DFT results

| formula | symmetry | system | experimental value | method | remark | result |
|---|---|---|---|---|---|---|
| Si2N2O | - | (010) thin film, thickness ~8 Å, Sb replacing the outermost N atoms | - | PBE | - | electron affinity χ 2.73 eV |
| orthorhombic Fe2CoNi5 | Pmmm, orthorhombic | neutral missing nickel atom (VNi) (site 4 of 4), 32 atoms/cell | - | PBE | - | density of electronic states g(E) within roughly 0.4 eV on either side of the Fermi level 0.826 states/eV per atom; degree of spin polarisation around E_F -55.66 %; net μ_spin per cell 41.72 Bohr magnetons; maximum atom-resolved spin moment 2.868 Bohr magnetons |
| HfSSe | P-3m1 | sheet, 2 layers | - | PBE+D3(BJ) | - | calculated band gap E_g 0.64 eV |
| CdZn3S3Se | R3m | - | - | r2SCAN | - | length of lattice vector a 7.903 Å; cell length c 9.631 Å; ρ 4.626 g/cc; mean nearest-neighbour (NN) spacing 2.386 Å; average bond length from Zn to its 4 closest atoms 2.379 Å |
| tetragonal Ta2W2Mo | I4mm, tetragonal | - | - | PBE | - | frequency of the lowest Γ-point optical mode (negative values denote imaginary frequencies) 94.13 cm^-1 |
| orthorhombic HfZrTiN3(010) | Imm2, orthorhombic | thickness t = 9.0 Å | - | LDA | - | vacuum work function 2.56 eV |
| monoclinic YGaAlN3 | Cm, monoclinic | - | - | PBEsol | - | ρ 4.812 g/cc; mean nearest-neighbour (NN) spacing 1.954 Å; length of lattice vector a 12.19 Å; b-axis length 3.347 Å; cell length c 7.931 Å; lattice angle β of the conventional cell 103.8 ° |
| tetragonal AgCu(110) | P4/nmm, tetragonal | thickness t = 5.9 Å | - | r2SCAN | doubtful: the k-mesh, or the interpolation on it, may be too coarse | density of electronic states g(E) within roughly 0.2 eV on either side of the Fermi level 0.393 states/eV per atom |
| SiGe | Cm | (010) surface, 5.9 Å film, hydrogen-capped | Si0.5Ge0.5 (alloy, amorphous): optical gap = 1.45 eV (film, hydrogenated a-Si,Ge:H, about 50 at.% Ge, glow discharge, Tauc plot) | PBEsol | - | calculated band gap E_g 1.33 eV |
| NiAs-type MgTe(10-10) | - | thickness t = 18.3 Å | - | HSEsol | - | electron affinity χ 4.36 eV |
| cubic Laves phase CaRh2 | - | neutral oxygen in an interstitial position (O_i), 24 atoms/cell | - | r2SCAN | - | maximum host-atom displacement 0.321 Å |
| bcc Ba | - | neutral carbon in an interstitial position (C_i), relative to the pure elements, supercell of 32 atoms | - | optB88-vdW | doubtful: it includes the strain energy of another functional's geometry | formation enthalpy 1.74 eV |
| β-InSe | P63/mmc | sheet, 2 layers | - | r2SCAN+D3(BJ) | - | ionization potential 5.94 eV |
| Fe2GaO4 | Fd-3m | - | - | PBEsol | - | atomic volume 10.4 Å³/atom |
| hexagonal CuH(10-10) | P63mc, hexagonal | thickness t = 12.2 Å | - | PBE | doubtful: it includes the strain energy of another functional's geometry | surface energy σ 0.61 J/m2 |
| rhombohedral ordered Ga0.2Al0.8N | R3m, rhombohedral | nitrogen-site oxygen (ON) (site 2 of 5), 20% O doping | - | PBE | - | length of lattice vector a 3.154 Å; cell length c 38.53 Å; average nearest-neighbor distance at the 4-coordinate dopant site 1.953 Å; atomic volume change ΔΩ/Ω_0 1.753 % |